DFT results

MoSiN₂ (space group I4̄2d) by r2SCANh → largest atom-resolved magnetic moment 1.58 μB, magnetisation μ0M 0.00 T